DFT results

1. ordered W0.5Mo0.5Se2 in P-6m2, #187, (0001) plane strained biaxially by +3.6%: DFT-LDA lowest optical phonon at the zone centre (negative if imaginary) 25.37 cm⁻¹
2. InTlNSb in P3m1: PBE+D3(BJ) density of states at the Fermi level 0.452 states/eV per atom, elastic constant C11 94.42 GPa, elastic constant C12 50.82 GPa, elastic constant C13 26.86 GPa, elastic constant C33 77.98 GPa, elastic constant C44 -7.10 GPa
3. Ca2AlTaO6 in P4/mmm, #123: GGA-PBE elastic constant C33 293.6 GPa, elastic constant C44 83.62 GPa, Poisson's ratio (Hill average) 0.256, longitudinal speed of sound in a polycrystal 7.642 km/s, transverse speed of sound in a polycrystal 4.377 km/s, elastic Debye temperature 634.6 K
4. ordered Sn0.5Ge0.25Si0.25 in P-4m2, #115, ε_[110] = -1%, uniaxial: GFN1-xTB (tight binding) energy relative to the unstrained cell 0.361 meV/atom, uniaxial stress, positive in tension -0.422 GPa
5. WMoSe2Te2 in P3m1, #156: GGA-PBEsol computed smallest direct gap 1.137 eV
6. ordered RbBr0.5I0.5 in P4/mmm, #123, cell parameters taken from Cs2BrI: GW (G0W0@PBE) computed smallest direct gap 5.164 eV
7. IrRh in Pmmm, #47, -1.5% [001] uniaxial strain, lateral dimensions fixed: r²SCAN density of states within about 0.2 eV of the Fermi level 1.055 states/eV per atom, energy relative to the unstrained cell 6.482 meV/atom, uniaxial stress, positive in tension -9.954 GPa
8. BaSrMn3F10 in C2/m: PBE+U largest spin moment on one atom 4.670 μB